Simulation summary

Calculations on a (11-20)-oriented surface of rhombohedral AlZn2PtY4 (R-3m) (9.9 Å thin film) with PET-MAD-S 1.6 (machine-learned potential) yield a surface energy σ of 1.10 J/m^2.